tetragonal Cu32 Ga1 Ge3 Li16 Si12 (I4mm, No. 107)
functional: DFT (r2SCAN)
volume per atom: 12 Å^3/atom

monoclinic B1 Be2 O6 V1 (C2, No. 5), temperature: 300, grain: 20, mass of: B, mass: 27.0
functional: Boltzmann equation in the hybrid HSE06, with B's mass set to 27
κC/(κP + κC) at T = 300 K (phonon BTE, HSE06, mass substitution on one element): 1.24 %
four-phonon scattering fraction for heat-carrying phonons at 300 K (BTE, HSE06, one element's mass changed): 2.7 %
MFP above which phonons carry half of the heat at 300 K (HSE06 Boltzmann transport, mass of one element altered): 56.9 nm
κL along a at 300 K (HSE06 BTE, one element's mass changed): 24.44 W/mK
b-axis lattice thermal conductivity κ_lat at 300 K with mass substitution on one element (HSE06, phonon BTE): 22.98 W/mK
lattice thermal conductivity along the c axis at 300 K (BTE, HSE06) with the atomic mass of one element altered: 17.71 W/mK

rhombohedral Al2 C3 N6 (R-3c, No. 167)
functional: DFT (r2SCAN)
κL along the highest-κ direction at 300 K (r2SCAN, BTE): 18.84 W/mK

tetragonal N1 W7 (101) surface (I4/m, No. 87)
functional: DFT (r2SCAN)
work function φ: 4.4 eV

cubic Pt1 Rh1 Si1 (F-43m, No. 216)
functional: DFT (r2SCAN)
bulk elastic modulus: 233 GPa

orthorhombic As1 Ge1 Se1 (Pnna, No. 52)
functional: strained cells' levels (r2SCAN, without spin-orbit coupling)
electron DP constant: 2.1 eV

orthorhombic Au1 Ba2 P1 (Cmcm, No. 63)
functional: r2SCAN+rVV10
E_form: -1.0 eV atom⁻¹

RaPtBi (P-6m2)
functional: r2SCAN+rVV10
shear modulus μ: 19 GPa
Young's modulus E: 50 GPa